DFT results

## PdAu$_3$ (Fm-3m)
PBE results
density: 16.70 g/cm³
mean distance to the nearest neighbour: 2.824 Å
lattice constant a: 6.522 Å
mean distance from Au to its 8 nearest neighbours: 2.824 Å
mean distance from Pd to its 8 nearest neighbours: 2.824 Å

## PbSeO$_3$ (P2$_1$/m), (001) surface, d$_{slab}$ = 19.2 Å
PBE results
ionization potential: 5.7 eV